Compound, Case, Theory, Remark, Result
Ir(CH2CCH2)(CO)3 adsorbed on Si-terminated IrSi(011) (axes b < a < c), -, rev-vdW-DF2, -, "shortest interfacial Ir–Si bond, adsorbate Ir to surface Si 2.51 Å; nearest-neighbor distance from adsorbate Ir to surface Ir 2.78 Å; shortest interfacial C–Si bond, adsorbate C to surface Si 1.91 Å; shortest interfacial C–Ir bond, adsorbate C to surface Ir 1.98 Å; length of the longest Ir-C bond within the adsorbed species 2.25 Å; longest C–C bond in the adsorbed species 1.53 Å"
IrF6 adsorbed on Ir(111) precovered with 7.8 Si per nm², 1.03 nm² cell, rev-vdW-DF2, the surface itself rearranges; an adsorbed state may be short-lived; it may split as it lands, "shortest interfacial Ir–Si bond, adsorbate Ir to surface Si 2.54 Å; shortest interfacial F–Si bond, adsorbate F to surface Si 1.63 Å; length of the longest Ir-F bond within the adsorbed species 2.34 Å"